Computed values

We ran hybrid DFT (HSE06) on Nb on Si's site in alpha-quartz SiO2 (space group P3221) (charge 0, spin 1/2, about C2 symmetry) and found that its total niobium spin population is 0.77 electrons, its total oxygen spin population is 0.22 electrons and its total silicon spin population is 0.01 electrons. When interstitial Nb in diamond cubic Si (space group Fd-3m) (charge 0, spin 1/2, about C3v symmetry) is calculated with r2SCAN on HSE06 geometries (remark: sensitive to the k-mesh), the total niobium spin population is 0.37 electrons and the total silicon spin population is 0.63 electrons.